Computed values

Formula; Space group; System; Method; Remark; Result
SnAuAs; P1; neutral As_Au defect, 36-atom cell; hybrid DFT (HSE06); -; computed ε(lowest unoccupied) − ε(highest occupied) 0.130 eV
AlGaCuHf; Pmmm; -; DFT (r2SCAN); -; "length of lattice vector a 3.921 angstrom; b-axis lattice constant 3.948 angstrom; c-axis length 4.054 angstrom"
OsO2Cl2; -; F substituting for Cl in a sheet, 1 in 8; DFT-PBEsol; -; "mean density of states in a window of roughly ±0.4 eV centred on E_F 0.684 states/eV per atom; spin polarisation of the electronic states near the Fermi level -0.22 %"
Co5Si; P4/mmm; -; DFT-PBEsol; -; incompressibility 239 GPa
A15 PdTi3; -; Au_Pd defect, 1 in 8; optPBE-vdW; -; mean density of states in a window of roughly ±0.4 eV centred on E_F 1.369 states/eV per atom
WMo3S2Te6; Cm; neutral Te vacancy (site 1 of 6), 24-atom cell; SCAN+rVV10; -; computed ε(lowest unoccupied) − ε(highest occupied) 0.000 eV
Cu2ZnGeTe4; I-4; Zr substituting for Zn, 1 in 4; hybrid DFT (HSE06); doubtful: the moment doesn't fit the electron count, so bands are partly filled on this k-mesh; "computed widest band gap in the vicinity of the Fermi level 0.389 eV; computed ε(lowest unoccupied) − ε(highest occupied) 0.000 eV; M_tot per cell 0.750 Bohr magnetons; max. atomic spin moment m_s 0.436 Bohr magnetons"
CaCu4As2; R-3m; Zn substituting for Cu (next to 4 As and 6 Cu), 1 in 16; r²SCAN+SOC; doubtful: it includes the strain energy of another functional's geometry; substitution energy 0.15 eV